PbPtSe [R3, rhombohedral] was studied in r2SCAN, where its formation energy per atom equals -0.45 eV/atom.